DFT results

Calculations on Si on Hf's site near the interface of monoclinic HfO2(001) on amorphous SiO2 (5.8 Å into the monoclinic HfO2 from interface 1, at a site bonded to 7 O) with HSE06 (remark: one site in one model; a metastable level; includes a wider rearrangement of the stack; involves a charge at which the stack's own anions bond to each other; its depth differs with its charge; this method missed its lab check) yield a transition level above valence band of monoclinic HfO2 (+2/+1) of 1.46 eV, a transition level below conduction band of monoclinic HfO2 (+2/+1) of 4.22 eV, a transition level above valence band of amorphous SiO2 (+2/+1) of 2.02 eV and a transition level below conduction band of amorphous SiO2 (+2/+1) of 5.45 eV.